Calculated properties

Task: estimate the HSE06 on r2SCAN+rVV10 geometries result for perovskite (BaTiO<sub>3</sub>)_8 containing 5 substitutional Ca at Ba positions (single quasi-random supercell, zero stress) (remark: not checked against measurements; the perovskite cell's tilts and polarity may come from its cation order).
Answer: formation energy relative to 0.375 perovskite BaTiO<sub>3</sub> + 0.625 perovskite CaTiO<sub>3</sub> 134.5 meV per formula unit